1. clean (100)-oriented TiN surface, reaction Hf(OiPr)4 → C12H27HfO4* + H* (by C-H scission, with the H going to the surface's N; Hf(OiPr)4 = tetraisopropoxohafnium), 10 Pa gas pressure, 1.78 nm² cell: transition-state theory on r2SCAN+rVV10 (remark: this method missed its lab check on sticking probabilities) log₁₀ of the Arrhenius prefactor for the surface reaction starting from the adsorbed state, in s⁻¹, at 250 °C 12.3, log k (base 10, k in s⁻¹) for the surface reaction from the adsorbed state at 250 °C 1.1
2. a 5-layer stack of BN in Ab Bc Ab Bc Ab stacking, sites lettered from the bottom, anions in capitals: r2SCAN+rVV10 (remark: not checked against measurements) interlayer binding energy per interface 21.54 meV/Å^2